Q: What does r2SCAN give for HfMnFeAl (F-43m)?
A: The n(Hf 5d) per atom summed over filled states is 3.4, the occupied Hf 5d band center relative to the Fermi level is -2.36 eV, the n(Mn 3d) per atom summed over filled states is 5.6, the occupied Mn 3d band center relative to the Fermi level is -2.96 eV, the n(Fe 3d) per atom summed over filled states is 6.9 and the occupied Fe 3d band center relative to the Fermi level is -1.92 eV.

Task: estimate the r2SCAN result for As₂NiTi₂ (P6₃/mmc).
Answer: n(Ti 3d) per atom summed over filled states 3.0, occupied Ti 3d band center relative to the Fermi level -2.47 eV, n(Ni 3d) per atom summed over filled states 8.9, occupied Ni 3d band center relative to the Fermi level -2.62 eV, n(As 4s) per atom summed over filled states 1.6 and occupied As 4s band center relative to the Fermi level -12.39 eV

Q: What does r2SCAN+U give for Y2CoPtO6 (P21/c)?
A: The n(Y 4d) per atom summed over filled states is 1.2, the Y 4d-band center vs. VBM (occupied states) is -3.91 eV, the n(Co 3d) per atom summed over filled states is 7.2, the Co 3d-band center vs. VBM (occupied states) is -2.90 eV, the n(Pt 5d) per atom summed over filled states is 7.7 and the Pt 5d-band center vs. VBM (occupied states) is -3.90 eV.

Task: estimate the r2SCAN+rVV10 result for LaScC (Pmmn).
Answer: n(La 5d) per atom summed over filled states 2.1, occupied La 5d band center relative to the Fermi level -1.45 eV, n(La 4f) per atom summed over filled states 0.1, occupied La 4f band center relative to the Fermi level -1.51 eV, n(Sc 3d) per atom summed over filled states 1.6 and n(C 2p) per atom summed over filled states 3.4

Task: estimate the r2SCAN result for Au₆Ca₃Zn₅ (Pmmn).
Answer: n(Au 5d) per atom summed over filled states 9.8, occupied Au 5d band center relative to the Fermi level -4.82 eV, n(Zn 3d) per atom summed over filled states 10 and occupied Zn 3d band center relative to the Fermi level -7.56 eV

Task: estimate the r2SCAN result for NiPdGaAl (P4mm).
Answer: n(Ni 3d) per atom summed over filled states 8.9, occupied Ni 3d band center relative to the Fermi level -2.25 eV, n(Pd 4d) per atom summed over filled states 9.3, occupied Pd 4d band center relative to the Fermi level -4.00 eV, n(Ga 4s) per atom summed over filled states 1.0 and occupied Ga 4s band center relative to the Fermi level -7.87 eV

Task: estimate the r2SCAN result for CaGeLi₂O₄ (I4̄2m).
Answer: n(Ge 4s) per atom summed over filled states 0.5, Ge 4s-band center vs. VBM (occupied states) -5.99 eV, n(Ge 4p) per atom summed over filled states 1.0, Ge 4p-band center vs. VBM (occupied states) -3.28 eV, n(O 2p) per atom summed over filled states 5.2 and O 2p-band center vs. VBM (occupied states) -1.58 eV

Q: What does r2SCAN give for ScGa4 (Imma)?
A: The n(Sc 3d) per atom summed over filled states is 2.0, the occupied Sc 3d band center relative to the Fermi level is -2.29 eV, the n(Ga 4s) per atom summed over filled states is 1.1, the occupied Ga 4s band center relative to the Fermi level is -6.35 eV, the n(Ga 4p) per atom summed over filled states is 2.1 and the occupied Ga 4p band center relative to the Fermi level is -4.17 eV.

Task: estimate the r2SCAN result for A15 Mo₃Pt.
Answer: n(Mo 4d) per atom summed over filled states 5.2, occupied Mo 4d band center relative to the Fermi level -2.70 eV, n(Pt 5d) per atom summed over filled states 8.7 and occupied Pt 5d band center relative to the Fermi level -4.42 eV

Q: What does r2SCAN give for Ca₃Pd₂Pt (P4/mmm)?
A: The n(Pd 4d) per atom summed over filled states is 9.7, the occupied Pd 4d band center relative to the Fermi level is -2.61 eV, the n(Pt 5d) per atom summed over filled states is 9.5 and the occupied Pt 5d band center relative to the Fermi level is -2.65 eV.

Q: What does r2SCAN give for Ag₂F₇Ge (C2/c)?
A: The n(F 2p) per atom summed over filled states is 5.6 and the F 2p-band center vs. VBM (occupied states) is -3.66 eV.

Task: estimate the r2SCAN+rVV10 result for Cl₂FOP (P2₁/c).
Answer: n(F 2p) per atom summed over filled states 5.5 and F 2p-band center vs. VBM (occupied states) -5.01 eV